crystal & symmetry & system & functional & remark & result \\
\hline
WAs & Cmcm & - & HSE06 & - & density of states within about 0.4 eV of the Fermi level 0.395 states/eV per atom \\
MoO$_{2}$ & Pa-3, #205 & - & PBEsol+DMFT & - & largest lasting moment of a d shell in the paramagnet 1.521 μB; largest instantaneous moment of a d shell 2.102 μB; mass enhancement of the quasiparticles 3.938 \\
Zr$_{4}$PbC$_{2}$Se & P-6m2, #187 & - & r2SCAN & - & bulk modulus 138 GPa \\
V$_{2}$Pd$_{3}$Au$_{3}$ & Fmmm, #69 & - & WC & - & net magnetic moment 0.7 μB/atom \\
Cu$_{3}$Pt$_{9}$Al$_{4}$ & Amm2, #38 & - & r2SCAN & - & formation energy -0.7 eV/atom \\
Co5Pd2Ni5 & C2/m & -3% biaxial strain in the (010) plane, other dimensions held & PBEsol & - & density of states within about 0.4 eV of the Fermi level 1.104 states/eV per atom; spin polarisation near the Fermi level -61.63 %; largest spin moment on one atom 1.691 μB; energy relative to the unstrained cell 34.35 meV/atom; mean in-plane stress, positive in tension -17.66 GPa \\
Na$_{4}$In$_{4}$As$_{3}$P & P1, #1 & - & HSE06 & - & volume 27 Å³/atom \\
MgGeF$_{6}$ & P-31c, #163 & - & r2SCAN & - & mean electron effective mass 0.63 m_e \\
Ge$_{2}$ZrTiO$_{6}$ & Pm, #6 & same cell size and shape as Ge$_{2}$HfZrO$_{6}$ & MS1 & doubtful: the cell isn't fully relaxed & theoretical smallest direct gap 2.698 eV \\
EuRu$_{2}$SiP & I4mm, #107 & - & PET-OMat-S (machine-learned potential) & - & volume 17 Å³/atom \\
MoNi$_{9}$As$_{2}$ & P4/mmm, #123 & - & MACE-MPA-0 (machine-learned potential) & - & shear modulus (Hill average) 59.18 GPa; Young's modulus (Hill average) 159.8 GPa; elastic constant C11 245.3 GPa; elastic constant C12 149.0 GPa; elastic constant C13 142.4 GPa; elastic constant C33 245.9 GPa \\
Mn2AlB2 MAB phase & Cmmm & -2.4% biaxial strain in the (100) plane & r2SCAN & - & net magnetic moment 0.2 μB/atom \\
BaFe$_{2}$SnO$_{6}$ & P4/mmm, #123 & - & MS-PBEl & doubtful & density of states within about 0.2 eV of the Fermi level 0.307 states/eV per atom \\
RaN$_{2}$ & C2/c, #15 & -1.5% (010) biaxial strain & HSE06 & - & density of states within about 0.2 eV of the Fermi level 0.306 states/eV per atom \\
Ba$_{2}$SiOSe$_{3}$ & P2$_{1}$/m, #11 & - & r2SCAN & - & theoretical band gap 2.9 eV \\
Hf2Zr2NbS10 & P3m1 & at 2 GPa & r2SCAN+D3(BJ) & - & volume 21 Å³/atom \\